Computed values

Task: estimate the DFT-HSE06 result for BaZn2Sn intermetallic in R-3m.
Answer: density of states within about 0.2 eV of the Fermi level 0.557 states/eV per atom and mean Fermi velocity 5.532 10⁵ m/s

Task: estimate the DFT-HSE06 result for PtLi3 intermetallic in Pmmm.
Answer: density of states within about 0.2 eV of the Fermi level 0.255 states/eV per atom and mean Fermi velocity 8.110 10⁵ m/s

Q: What does vdW-DF2 give for NiAs-type titanium monosulphide (uniaxial strain ∥ [1-100]: -2.4%)?
A: The density of states within about 0.2 eV of the Fermi level is 0.771 states/eV per atom, the mean Fermi velocity is 2.357 10⁵ m/s, the energy relative to the unstrained cell is 2.945 meV/atom and the uniaxial stress, positive in tension is -2.800 GPa.

Q: What does DFT-HSE06 give for BaAuIn3 intermetallic in I4mm (+1% biaxial strain parallel to (110))?
A: The density of states within about 0.2 eV of the Fermi level is 0.354 states/eV per atom, the energy relative to the unstrained cell is 1.440 meV/atom and the mean in-plane stress, positive in tension is 0.844 GPa.

Task: estimate the WC result for the ruthenium germanide RuGe2 in C2/m (P = 10 GPa).
Answer: density of states within about 0.2 eV of the Fermi level 0.206 states/eV per atom

Q: What does r2SCAN+D3(BJ) give for Hf2TiSe3Te3 in P3m1 (+4.5% uniaxial strain along [11-20], other dimensions held)?
A: The density of states within about 0.2 eV of the Fermi level is 0.186 states/eV per atom, the energy relative to the unstrained cell is 15.16 meV/atom and the uniaxial stress, positive in tension is 3.989 GPa.

Q: What does DFT-PBEsol give for the zirconium nitride Zr4N in Pm-3m?
A: The density of states within about 0.2 eV of the Fermi level is 0.789 states/eV per atom, the shear modulus (Hill average) is 76.31 GPa, the Young's modulus (Hill average) is 194.6 GPa, the elastic constant C11 is 225.8 GPa, the elastic constant C12 is 103.0 GPa and the elastic constant C44 is 88.26 GPa.

Task: estimate the DFT-PBEsol result for Sc2Y2Si2N in I4/mmm (lattice fixed to that of Y2Sc2Ge2N).
Answer: density of states within about 0.2 eV of the Fermi level 0.798 states/eV per atom